First-principles data

orthorhombic CaTi₂O₄ [Cmcm] was studied in GFN1-xTB (tight binding), where its DOS near EF (about ±0.4 eV) equals 0.851 states/eV per atom. A neutral vacant Cu site (site 1 of 4) in monoclinic Au₅Cu₇ [C2/m] (36-site supercell, μ_Cu at the Cu-rich limit) was studied in LDA (remark: doubtful: it includes the strain energy of another functional's geometry), where its E_form equals 1.32 eV. A neutral vacant Y site in hexagonal YScB₄ [P6/mmm] (pure-element reservoirs, 24-atom supercell) was studied in HSE (remark: doubtful: it includes the strain energy of another functional's geometry), where its E_form equals 4.32 eV. Within r²SCAN, B incorporated on the C sublattice (next to 3 Hf and 3 Nb) in rhombohedral HfTaNb₂C₄ [R3m] (1 in every 16 substituted) is found to have a unit cell dimension a of 3.196 Å, a unit cell dimension c of 31.36 Å, an average distance from the impurity site to the 6 nearest atoms of 2.291 Å and a change in cell volume per atom of 0.581 %. N incorporated on the S sublattice (site 1 of 2) in monoclinic Y₄SiSeS₂ [P2/m] (25% N-doped) was studied in GGA-PBEsol, where its DOS near EF (about ±0.4 eV) equals 0.317 states/eV per atom. RuB [P-6m2] was studied in GGA-PBEsol, where its atomic volume equals 9.9 A^3/atom. Within GGA-PBEsol, the (010) surface of orthorhombic In₂AlSb₃ [Imm2] (t_film = 6.8 Å) is found to have an E_vac − E_CBM of 4.57 eV. Within HSE, the (010) surface of orthorhombic YAgSi [Pnma] (t_film = 8.3 Å) is found to have a calculated bandgap energy of 0.00 eV.